formula & symmetry & case & method & remark & result \\
\hline
Ni$_{4}$CuAg$_{2}$ & Cmcm, no. 63 & - & r2SCAN & - & density of states N(E) averaged over approximately E$_{F}$ ± 0.4 eV 0.860 states/eV per atom; spin polarisation in the vicinity of the Fermi level -66.49 %; maximum local spin moment 0.738 μ_B; ΔH$_{mix}$ relative to Ni$_{4}$Cu$_{3}$ (I4/mmm) and Ni$_{4}$Ag$_{3}$ (I4/mmm) 40.73 meV per atom \\
Nb$_{4}$IrPd$_{3}$Si$_{4}$ & Pm, no. 6 & substitutional Ge impurity at the Si site (site 4 of 4), 1 of 8 replaced & optB88-vdW & - & density of states N(E) averaged over approximately E$_{F}$ ± 0.4 eV 0.546 states/eV per atom \\
Nb2RhS6 & - & neutral Rh vacancy in a sheet, 45-atom cell & r2SCAN & - & density of states N(E) averaged over approximately E$_{F}$ ± 0.4 eV 0.387 states/eV per atom \\
ScZn$_{2}$Ga & P4/mmm, no. 123 & - & LDA & - & density of states N(E) averaged over approximately E$_{F}$ ± 0.4 eV 0.557 states/eV per atom \\
TiAl3-type Pd$_{3}$In & I4/mmm, no. 139 & substitutional Lu impurity at the Pd site (site 1 of 2), 4.17% Lu doping & HSE06 & - & density of states N(E) averaged over approximately E$_{F}$ ± 0.4 eV 0.265 states/eV per atom \\
Ta$_{6}$VRu & I4/mmm, no. 139 & - & HSE06 & - & density of states N(E) averaged over approximately E$_{F}$ ± 0.4 eV 0.783 states/eV per atom \\
CaPdIn$_{5}$ & P4/mmm, no. 123 & neutral N interstitial defect, 28-site supercell & rev-vdW-DF2 & - & density of states N(E) averaged over approximately E$_{F}$ ± 0.4 eV 0.380 states/eV per atom \\
Cr$_{2}$Rh$_{9}$Co & P4/mmm, no. 123 & substitutional Ni impurity at the Co site, 1 of 4 replaced & PBEsol & - & density of states N(E) averaged over approximately E$_{F}$ ± 0.4 eV 1.151 states/eV per atom; spin polarisation in the vicinity of the Fermi level 9.79 %; net spin magnetisation per cell 12.89 μ_B; maximum local spin moment 1.580 μ_B \\
AuAl & Pnma & Zn substituting for Al, 12.5% Zn & LDA & - & density of states N(E) averaged over approximately E$_{F}$ ± 0.4 eV 0.233 states/eV per atom \\
Ti$_{3}$Nb$_{13}$ & Amm2, no. 38 & substitutional Hf impurity at the Ti site (next to 12 Nb and 2 Ti), 1 of 6 replaced & PBEsol & - & density of states N(E) averaged over approximately E$_{F}$ ± 0.4 eV 1.468 states/eV per atom \\
CaNi$_{2}$ & P6$_{3}$/mmc, no. 194 & - & PBEsol & doubtful: the average over energy may be far from the value at the Fermi level itself, and can even change the other way & density of states N(E) averaged over approximately E$_{F}$ ± 0.4 eV 0.922 states/eV per atom \\
V$_{5}$Mn$_{6}$Al & Immm, no. 71 & neutral vacant vanadium site (site 1 of 3), 24-site supercell & r2SCAN & doubtful & density of states N(E) averaged over approximately E$_{F}$ ± 0.4 eV 0.576 states/eV per atom; spin polarisation in the vicinity of the Fermi level -6.34 %; net spin magnetisation per cell 11.55 μ_B; maximum local spin moment 3.048 μ_B \\
Ta2WVS8 & P-6m2 & Nb_Ta, 1 of 6 replaced & HSE06+D3(BJ) & - & density of states N(E) averaged over approximately E$_{F}$ ± 0.4 eV 0.155 states/eV per atom; spin polarisation in the vicinity of the Fermi level -34.60 %; maximum local spin moment 1.139 μ_B \\
Cu$_{2}$NiZnTe$_{4}$ & I-42m, no. 121 & substitutional Li impurity at the Cu site, 1 of 8 replaced & r2SCAN & - & density of states N(E) averaged over approximately E$_{F}$ ± 0.4 eV 0.696 states/eV per atom \\
Ga$_{5}$Al$_{3}$N$_{6}$As$_{2}$ & P3m1, no. 156 & - & r2SCAN & - & density of states N(E) averaged over approximately E$_{F}$ ± 0.4 eV 0.089 states/eV per atom \\
CaMg$_{8}$Y$_{3}$ & P3m1, no. 156 & substitutional Ti impurity at the Y site (next to 3 Ca, 12 Mg and 1 Y), 1 of 9 replaced & r2SCAN & - & density of states N(E) averaged over approximately E$_{F}$ ± 0.4 eV 0.864 states/eV per atom; spin polarisation in the vicinity of the Fermi level 1.19 % \\